First-principles data

| Formula | Case | Method | Remark | Free energy difference at 25 °C between the two points that fix the ωB97M-V barrier (upper minus lower) [kJ/mol] |
|---|---|---|---|---|
| Ge–Si bond cleavage in Ge(GeH3)(SiH3)(OH)-SiH3 (a cluster model of SiGe) by F⁻ in aqueous solution | 3 more waters included explicitly, 1 mol dm⁻³ etchant, proceeds directly with no adduct | B3LYP-D4/C-PCM | this method missed its lab check; rough, as its top isn't a saddle; ωB97M-V's barriers for Ge and SiGe are far above those from measured etch rates | 156.0 |
| reaction SiF3-OSiH3 + HO2⁻ (aq, Si-O cleavage, anion O-O bond kept, SiO2 cluster model) | associative attack at 1 molar etchant, with 3 more water molecules included explicitly | B3LYP-D4/C-PCM | this method missed its lab check | 58.9 |